Calculated properties

Calculations on Ni4PtCo2(100) surface in Imm2 (5.1 Å film) with GGA-PBEsol yield a density of states within about 0.2 eV of the Fermi level of 1.504 states/eV per atom, a spin polarisation near the Fermi level of -76.59 % and a largest spin moment on one atom of 2.034 μB.